| formula | system | method | remark | result |
|---|---|---|---|---|
| tin-doped 4H-SiC (P6_3mc) containing 1.3×10²¹ cm⁻³ of substitutional Sn_C (2.78% of that sublattice) | periodically repeated neutral dopants, h site coordinated by 4 Si, r2SCAN lattice constants of the pristine host, site symmetry 3m, no SOC | r2SCAN | not checked against measurements; another form is close in energy, and other methods may prefer it; the valence band edge is ill-defined | computed mean energy of the lowest impurity band in the gap (above the valence band edge) 0.34 eV; computed bottom of the lowest impurity band in the gap (above the valence band edge) 0.09 eV; computed top of the lowest impurity band in the gap (above the valence band edge) 0.45 eV; filling of the lowest impurity band in the gap 100 %; share on Sn of the lowest impurity band in the gap 34 %; share on Sn's neighbors of the lowest impurity band in the gap 22 % |
| antimony-doped 4H-SiC (P6_3mc) containing 1.3×10²¹ cm⁻³ of substitutional Sb_C (2.78% of that sublattice) | periodically repeated neutral dopants, h site coordinated by 4 Si, r2SCAN lattice constants of the pristine host, site symmetry 3m, no SOC | HSE06 on r²SCAN geometries | not checked against measurements; another form is close in energy, and other methods may prefer it; the valence band edge is ill-defined | computed mean energy of the lowest impurity band in the gap (above the valence band edge) 0.09 eV; computed bottom of the lowest impurity band in the gap (above the valence band edge) -0.11 eV; computed top of the lowest impurity band in the gap (above the valence band edge) 0.69 eV; filling of the lowest impurity band in the gap 100 %; share on Sb of the lowest impurity band in the gap 30 %; share on Sb's neighbors of the lowest impurity band in the gap 12 % |
| 3C-SiC crystal (F-43m) with 1.8×10²¹ tin atoms per cubic centimeter incorporated on 3.7% of its carbon sites | regularly spaced neutral dopants, constrained to the pristine r2SCAN cell, no SO coupling | LAK on r²SCAN geometries | not checked against measurements; the valence band edge is ill-defined | computed mean energy of the lowest impurity band in the gap (above the valence band edge) 0.43 eV; computed bottom of the lowest impurity band in the gap (above the valence band edge) -0.08 eV; computed top of the lowest impurity band in the gap (above the valence band edge) 1.54 eV; filling of the lowest impurity band in the gap 100 %; share on Sn of the lowest impurity band in the gap 36 %; share on Sn's neighbors of the lowest impurity band in the gap 24 % |